{"formula": "clean (001)-oriented monoclinic HfO₂ surface", "case": "surface Hf atom (bonded to 6 O; 0.9 Å below the adsorbate-free surface's top heavy atom) beside reacted SiMe3(NHSiMe3) (split into C3H10NSi (on Hf) and C3H9Si (on O)), adsorbate coverage of 0.95 per nm²", "xc": "r2SCAN ΔSCF on r2SCAN+rVV10 geometries", "remark": "its lab check passed, but had no case like this; the surface is metastable, as it has a lower form; other products may be lower; less sure for a transition metal in a compound", "Hf 4f7/2 core-level shift with respect to the substrate line [eV]": -0.15, "Hf 4f7/2 XPS shift due to initial-state effects, measured from the substrate's own peak [eV]": -0.25, "Hf 4f7/2 final-state shift vs. the substrate line [eV]": 0.10}